* Ru2P in No. 225: DFT (LDA) B0 282 GPa
* Ge5Se4Te in C2/m: LAK mean atomic volume 25.8 Å³/atom